Computed values

We ran r²SCAN molecular dynamics on the recoil ejection of In from the surface of clean InAs(110) surface (kick along the outward normal to the In atom, which has 3 In-As bonds to the surface and lies 0.72 Å below the highest atom, 1.57 nm² cell at 0 K, one trajectory after a recoil of 6.49 eV) and found that its normal translational energy E$_n$ of In at time 139.29 fs is 2.40 eV, its normal translational energy E$_n$ of In at time 162.51 fs is 2.01 eV, its normal translational energy E$_n$ of In at time 193.27 fs is 1.60 eV and its normal translational energy E$_n$ of In at time 227.64 fs is 1.31 eV.